First-principles data

[GGA-PBEsol] Al2CO (aluminum monoxycarbide) (space group P-4m2), +1% biaxial strain parallel to (001): lowest optical phonon at the zone centre (negative if imaginary) = 304.5 cm⁻¹, mean lattice thermal conductivity at 300 K = 51.98 W/(m K), lattice thermal conductivity across the c axis at 300 K = 58.97 W/(m K), lattice thermal conductivity along the c axis at 300 K = 38.00 W/(m K), mean lattice thermal conductivity at 300 K with a single isotope of each element = 52.08 W/(m K)